Simulation summary

compound & system & method & remark & result \\
\hline
amorphous HfO2 with 6.7 OH per nm² & reaction [C6H6N]* + GaCl3 → Cl* + [C6H6N]GaCl2 at a full inhibitor layer of aniline (bound by aniline + OH* → C6H6N* + H2O; 4.2 per nm²), less one molecule per cell,, 1.19 nm² cell, gas at 10 Pa & transition-state theory on HSE06-D3(BJ)//r2SCAN+rVV10 & not checked against measurements; from a constrained structure, not a true saddle; in the adsorbed product the ligand only bridges to the surface; one patch of a glass that a learned potential made; with estimated vibrations & log10 of the net rate per site in s⁻¹, ignoring competing reactions (150 °C) 3.8; log10 of the net rate per site in s⁻¹, ignoring competing reactions (250 °C) 4.1; log10 of the net rate per site in s⁻¹, ignoring competing reactions (350 °C) 3.6 \\
clean Ru(0001) surface & reaction Hf(NMe2)4 → C8H23HfN4* + H* (by C-H scission; Hf(NMe2)4 = tetrakis(dimethylamido)hafnium) at a full inhibitor layer of octylphosphonic acid (bound by OctPO3H2 → PC8H18O3* + ½ H2; 5.7 per nm²), less one molecule per cell,, 1.57 nm² surface unit cell, gas-phase pressure of 10 Pa & transition-state theory on r2SCAN+rVV10 & not checked against measurements; from a constrained structure, not a true saddle; the final products' energy is unknown; the reference layer relaxed to a lower form; with estimated vibrations & log10 of the net rate per site in s⁻¹, ignoring competing reactions (150 °C) -71.2; log10 of the net rate per site in s⁻¹, ignoring competing reactions (250 °C) -58.9; log10 of the net rate per site in s⁻¹, ignoring competing reactions (350 °C) -50.5 \\
bare W(110) & tetrakis(dimethylamido)hafnium adsorbed on a full inhibitor layer of (3-aminopropyl)triethoxysilane (bound by APTES → SiC7H18NO2* + C2H5O*; 1.3 per nm²), less one molecule per cell,, 1.48 nm² cell & optB88-vdW//r2SCAN+rVV10 & not checked against measurements; the inhibitors move aside, over an unknown barrier & molecular adsorption energy (negative if bound) -2.18 eV \\
bare TiN(100) & reaction Ru(chd)(CO)3 → Ru(chd)(CO)2* + CO* (Ru(chd)(CO)3 = tricarbonyl(1,3-cyclohexadiene)ruthenium) at a full inhibitor layer of 3-hexyne (bound by hexyne → C6H9* + ½ H2; 2.8 per nm²), 1.78 nm² cell & r2SCAN+rVV10 & not checked against measurements; from a constrained structure, not a true saddle & transition-state energy (relative to the separated reactants) 0.64 eV; activation barrier (from the adsorbed state) 1.22 eV; shift of the transition-state energy by the inhibitor (inhibited less uninhibited surface, each at its best site) 1.57 eV \\
amorphous SiO2 with 4.1 OH per nm² & reaction O-H* + RuO4 → O-RuO3(OH)* at a full inhibitor layer of (dimethylamino)dimethyl(octyl)silane (bound by SiMe2(nOct)(NMe2) + H* → SiC10H23* + C2H7N; 2.8 per nm²), 1.45 nm² cell & r2SCAN+rVV10 & not checked against measurements; an unconfirmed saddle; one patch of a glass that a learned potential made; the slab has a lower form & transition-state energy (relative to the separated reactants) 1.13 eV; activation barrier (from the adsorbed state) 1.78 eV; shift of the transition-state energy by the inhibitor (inhibited less uninhibited surface, each at its best site) 0.49 eV \\
clean Cu(111) surface & bis(hexafluoroacetylacetonato)copper adsorbed on a full inhibitor layer of aniline (bound by aniline → C6H6N* + ½ H2; 5.4 per nm²), less one molecule per cell,, lateral cell area: 1.48 nm² & transition-state theory on r2SCAN+rVV10 & not checked against measurements; crowded by its periodic images; with estimated vibrations & Arrhenius activation energy of molecular desorption (250 °C) 0.85 eV; log10 of the prefactor of molecular desorption in s⁻¹ (250 °C) 18.8; log10 of the rate constant of molecular desorption in s⁻¹ (150 °C) 8.6; log10 of the rate constant of molecular desorption in s⁻¹ (250 °C) 10.6; log10 of the rate constant of molecular desorption in s⁻¹ (350 °C) 11.9 \\